Calculated properties

[PET-OMAD-S (machine-learned potential)] intermetallic Mg2Y3Sn in P-3m1, No. 164: shear modulus (Hill average) = 24.12 GPa, Young's modulus (Hill average) = 62.10 GPa, elastic constant C11 = 98.37 GPa, elastic constant C12 = 31.78 GPa, elastic constant C13 = 17.37 GPa, elastic constant C33 = 108.2 GPa